Simulation summary

formula, symmetry, case, functional, remark, result
Cs5 Fe2 K1 O5, Cm, -, PBE+U, -, lattice parameter along the a axis 7.428 Å; b-axis length 12.51 Å; unit cell dimension c 7.403 Å; conventional-cell β 97.20 deg
LiAuCl2, R-3m, -, HSE06+D4, -, computed energy gap 2.26 eV
ordered Ga0.5Al0.5N, P-6m2, -, PBEsol, -, average volume per atom 10.5 Å^3/atom
ordered Hf0.25Zr0.75O2, I-42m, -, SevenNet-0+D3(BJ) (machine-learned potential), -, E_form -3.46 eV atom⁻¹
ordered In0.875Al0.125As, Pmm2, +1.5% equibiaxial strain in (001), r2SCAN, -, lattice parameter along the a axis 4.346 Å; b-axis length 8.695 Å; unit cell dimension c 11.89 Å; ρ 5.285 g/cm^3; ⟨dNN⟩ 2.606 Å; minimum first-shell distance around As 2.492 Å
C2 In1 Ta1, P6_3mc, -, PET-OMat-S+D3(BJ) (machine-learned potential), -, lowest optical-branch frequency at the BZ center (negative for an imaginary mode) 43.77 cm^-1
Fe1 Li1 O4 Pd2, C2/m, +3% equibiaxial strain in (010), PBE, -, average DOS within approximately ±0.2 eV of the Fermi level 0.466 states/eV per atom; spin polarisation of the electronic states near the Fermi level -20.98 %; largest local magnetic moment (spin contribution) 1.942 Bohr magnetons; E_strain 18.81 meV atom⁻¹; avg. in-plane stress (+ = tension) 9.289 GPa
NaCl-type YbSe, -, "+3% (001) biaxial strain, out-of-plane dimension fixed", PBEsol, without LO-TO splitting, top zone-centre optical mode 142 cm^-1
As1 In4 N3, P-43m, -, GFN1-xTB (tight binding), -, lowest optical-branch frequency at the BZ center (negative for an imaginary mode) 47.46 cm^-1
L10 NiFe, P4/mmm, at 6 GPa, EAM (force field), without LO-TO splitting, top zone-centre optical mode 324 cm^-1
F6 Li1 Mn1 Sr1, Cc, -, PBE+U, -, E_form -3.38 eV atom⁻¹
Al2 As3 Ga1, I-4m2, +1% equibiaxial strain in (001), HSE06@PBE, -, computed Eg^dir 1.641 eV
HfTiGe2O8, I-42m, -, PBE, doubtful: it includes the strain energy of another functional's geometry, E_form -2.23 eV atom⁻¹
Al4 As1 P1 Sb2, Fmm2, -, PET-OMat-S (machine-learned potential), -, bulk modulus 60 GPa
S2 Sn1, -, "2D sheet, ε_biax = +3% in plane", PBEsol, without LO-TO splitting, top zone-centre optical mode 336 cm^-1
D023 ZrAl3, I4/mmm, at 7.5 GPa, SCAN, -, average DOS within approximately ±0.2 eV of the Fermi level 0.247 states/eV per atom
Hf2 O5 Sr2 Te1, I422, at 2 GPa, rev-vdW-DF2, -, computed Eg^dir 1.806 eV
N1 Ta1, P6_3/mmc, -, PET-OMAD-S (machine-learned potential), without LO-TO splitting, top zone-centre optical mode 663 cm^-1
ordered Sn0.25Ge0.75Te, Cm, +1.2% equibiaxial strain in (001), MACE-MPA-0 (machine-learned potential), -, E_strain 0.994 meV atom⁻¹; avg. in-plane stress (+ = tension) 0.435 GPa
Hf1 Si4 Ta2 Zr1, Pmm2, -, rev-vdW-DF2, -, average DOS within approximately ±0.2 eV of the Fermi level 0.463 states/eV per atom
O3 Si1 Zn1, R32, -, PBE+D3(BJ), doubtful, mh* (harmonic average over directions) 1.337 m₀
Ba1 O6 Ru2 Sr1, Amm2, -, PBEsol, -, E_form -1.78 eV atom⁻¹
In1 Te5 Tl1, I-4, I-4 atomic arrangement with 33% mixed pairs, PBE+D3(BJ), -, computed energy gap 0.22 eV
InBC, P63/mmc, -, PBEsol, -, average volume per atom 12.0 Å^3/atom